First-principles data

tetragonal Hg<sub>2</sub>Cd<sub>2</sub>S<sub>3</sub>Se (space group P4/mmm)
functional: r2SCAN
density ρ: 7.753 g/cc
average nearest-neighbor distance ⟨d<sub>NN</sub>⟩: 2.768 Å
a-axis lattice constant: 5.535 Å
cell length c: 5.601 Å
mean distance d<sub>avg</sub> of the 6 nearest atoms from the Hg site: 2.779 Å

tetragonal Ti<sub>2</sub>Co<sub>3</sub>Ni<sub>2</sub>Al<sub>3</sub> (space group P4mm), on the lattice of Ti2Ru3Ni2Al3
functional: r2SCAN
density of states within about 0.2 eV of the Fermi energy: 0.462 states/eV per atom
spin polarization near the Fermi level: 34.93 %
maximum atom-resolved spin moment: 1.520 μB